{"compound": "Na₂BaRuF₈", "space_group": "P2/m", "method": "r2SCAN shifted to the HSE06 gap", "refractive index n for 589 nm light polarised at 41° to the c axis": 1.50, "real part of the refractive index for E ∥ b at 589 nm": 1.52, "principal refractive index at 589 nm (41° from a)": 1.56}
{"compound": "SrCrAtO6", "space_group": "P312", "method": "DFT-r2SCAN", "conduction-band effective mass [mₑ]": 1.50}
{"compound": "TiIrO₄", "space_group": "Pc", "method": "DFT-r2SCAN", "titanium 3d occupation number per atom": 1.9, "normalized first moment of the occupied Ti 3d projected density of states about the VBM [eV]": -4.79, "iridium 5d occupation number per atom": 6.7, "normalized first moment of the occupied Ir 5d projected density of states about the VBM [eV]": -3.59, "oxygen 2p occupation number per atom": 4.9, "normalized first moment of the occupied O 2p projected density of states about the VBM [eV]": -4.59}
{"compound": "Ca₂CuRh₃O₈", "space_group": "Cm", "method": "DFT-HSE06", "maximum absolute local magnetic moment on Cu (atomic-sphere integration) [Bohr magnetons]": 0.66, "maximum absolute local magnetic moment on Rh (atomic-sphere integration) [Bohr magnetons]": 0.48, "maximum absolute local magnetic moment on O (atomic-sphere integration) [Bohr magnetons]": 0.12}